First-principles data

| Crystal | Space group | Method | Remark | Maximum polar-mode LO frequency ω_LO [cm-1] |
|---|---|---|---|---|
| orthorhombic BaZn(CN2)2 | Pbca | r²SCAN | - | 2145 |
| monoclinic KNaV2O6 | C2/c | r²SCAN | - | 1018 |
| Ag3ZnF6 | P21/c | r2SCAN and HSE06 | - | 476 |
| trigonal Rb3Er(PO4)2 | P-3m1 | r²SCAN | has imaginary modes | 1165 |
| monoclinic SrGeRuO5 | C2/c | r2SCAN and HSE06 | - | 867 |
| CaFeP2O7 | P-1 | r2SCAN+U and HSE06 | - | 1234 |
| monoclinic GaPO2S2 | C2 | r²SCAN | - | 1091 |
| monoclinic LaBiO4 | P21/c | r²SCAN | - | 652 |